low quartz SiO2(10-10) with 7.6 vicinal silanols per square nanometre, etch step (*O)3Si(OH) + HF(g) → (*O)2SiF(OH) + *OH (HF breaking the Si-O back bond, with a neighbouring group of the surface as the proton's relay), 1.31 nm² supercell / transition-state theory on r2SCAN+rVV10 (remark: this method missed its lab check on barriers) / log10 of the rate of crossing the barrier in s⁻¹ (from the gas at 1 Torr, per free site, 250 °C) -11.6 / log10 of the rate of crossing the barrier in s⁻¹ (from the gas at 1 Torr, per free site, 600 °C) -6.2 / log10 of the rate constant of crossing the barrier in s⁻¹ (from the adsorbed state, 25 °C) -22.3 / log10 of the rate constant of crossing the barrier in s⁻¹ (from the adsorbed state, 250 °C) -7.6 / log10 of the rate constant of crossing the barrier in s⁻¹ (from the adsorbed state, 600 °C) 0.2
NH2/NH-terminated β-Si3N4(0001) (6.0 NH2/nm², 6.0 NH/nm²), etch step (*N)2(*NH)Si(SH) + HCl(g) → (*N)2(*NH)SiCl + H2S(g) (HCl replacing SH), 1.50 nm² supercell / transition-state theory on HSE06-D3(BJ)//r2SCAN+rVV10 with a CCSD(T) cluster correction (remark: r2SCAN+rVV10 missed its lab check on barriers; a higher saddle may lie on the way; a lower path may exist; the saddle may be that of another motion) / log10 of the rate of crossing the barrier in s⁻¹ (from the gas at 1 Torr, per free site, 250 °C) -12.2 / log10 of the rate of crossing the barrier in s⁻¹ (from the gas at 1 Torr, per free site, 600 °C) -5.8
Ge(100)-(2×1), with one Br on each dimer atom, etch step H(g) → H (on the site's neighbour Ge), with the surface's Ge-Ge parted (the first reaction of H• near the Ge-Ge back bond of (*Ge)2(*GeBr)GeBr), 1.28 nm² cell / transition-state theory on HSE06-D3(BJ)//r2SCAN+rVV10 (remark: this method missed its lab check on barriers; a lower path may exist; another bond may react more easily; semilocal DFT tends to lower or remove radicals' barriers; the saddle may be that of another motion) / log10 of the rate of crossing the barrier in s⁻¹ (from the gas at 1 Torr, per free site, 25 °C) 4.6 / log10 of the rate of crossing the barrier in s⁻¹ (from the gas at 1 Torr, per free site, 250 °C) 4.9 / log10 of the rate of crossing the barrier in s⁻¹ (from the gas at 1 Torr, per free site, 600 °C) 5.1
hydroxylated m-HfO2(-111) with 2.3 terminal and 2.3 bridging OH groups per nm², reaction O-AlMeCl* + H2O → O-AlCl(OH)* + CH4 (co-reactant's ligand exchange; following O-H* + AlMe2Cl → O-AlMeCl* + CH4; the grafted Al is bonded to one O and one OH of the surface), surface cell area 1.31 nm² / transition-state theory on r2SCAN+rVV10 (remark: this method missed its lab check on barriers; a higher saddle may lie on the way; a lower path may exist; the barrier may be largely the molecule's release from another site) / log10 of the rate of crossing the barrier in s⁻¹ (from the gas at 1 Torr, per free site, 400 °C) -0.6 / log10 of the rate constant of crossing the barrier in s⁻¹ (from the adsorbed state, 100 °C) -9.8 / log10 of the rate constant of crossing the barrier in s⁻¹ (from the adsorbed state, 200 °C) -5.0 / log10 of the rate constant of crossing the barrier in s⁻¹ (from the adsorbed state, 300 °C) -1.9 / log10 of the rate constant of crossing the barrier in s⁻¹ (from the adsorbed state, 400 °C) 0.3
Si(100)-(2×1), with one Br on each dimer atom, etch step (*Si)2SiBr2 + HCl(g) → (*Si)SiBr2Cl + *SiH (HCl breaking the Si-Si back bond; once the site has reacted with 1 Br2), 1.18 nm² cell / transition-state theory on r2SCAN+rVV10 (remark: this method missed its lab check on barriers; a barrierless path may exist; a lower path may exist; includes the strain of a crowded layer; one ligand starts as a bridge to another atom) / log10 of the rate of crossing the barrier in s⁻¹ (from the gas at 1 Torr, per free site, 25 °C) -29.1 / log10 of the rate of crossing the barrier in s⁻¹ (from the gas at 1 Torr, per free site, 250 °C) -15.6 / log10 of the rate of crossing the barrier in s⁻¹ (from the gas at 1 Torr, per free site, 600 °C) -8.4 / log10 of the rate constant of crossing the barrier in s⁻¹ (from the adsorbed state, 25 °C) -23.1 / log10 of the rate constant of crossing the barrier in s⁻¹ (from the adsorbed state, 250 °C) -8.4